rev-vdW-DF2 run on GeBi2Te4 (R3m), 2D slab, layer count 2 (remark: doubtful) finished: work function = 4.5 eV
PBE run on CoPtGeSi (P21), (1 0 0)-oriented surface, 9.6 Å thick film finished: work function = 4.6 eV